[PET-MAD-S 1.6 (machine-learned potential)] TaTl₃Se₄ (I-43m): mean atomic volume = 31.7 Å3/atom
[MACE-MPA-0 (machine-learned potential)] Ge2Sn3O10 (Cmmm): polycrystalline shear modulus in the Voigt-Reuss-Hill approximation = 98.49 GPa, isotropic Young's modulus in the Voigt–Reuss–Hill (VRH) scheme = 251.2 GPa